## fluorinated bixbyite In$_{2}$O$_{3}$(111) with a bridging fluorine density of 3.4 × 10¹⁴ cm⁻², surface In atom (bonded to 5 O, and to Cl of the adsorbate; 1.3 Å below the adsorbate-free surface's top heavy atom) beside reacted SiMe3Cl (split into C3H9FSi (with F from the slab, with no bond to the surface) and Cl (on In)), adsorbate coverage of 0.56 per nm²
r2SCAN on r2SCAN+rVV10 geometries results
remark: other products may be lower
initial-state Bader charge of In (no core hole): 1.91 e
net Bader charge of the core-ionized indium atom, core-hole charge included: 2.32 e